trigonal Ti5Ni7 (P-3m1, no. 164), Al_Ni defect (12-fold site), site fraction 1/21 by r²SCAN → density of states within about 0.4 eV of the Fermi level 1.132 states/eV per atom
orthorhombic Ti5Mo3 (Pmm2, no. 25), Mo_Ti (q = 0) defect (site 4 of 4), periodic cell with 32 atoms by r²SCAN → density of states within about 0.4 eV of the Fermi level 1.325 states/eV per atom